Calculated properties

* AuPt2La2 [P4/mbm], neutral Au-on-La antisite, 30-atom cell, from the pure elements: DFT-r2SCAN formation enthalpy 2.59 eV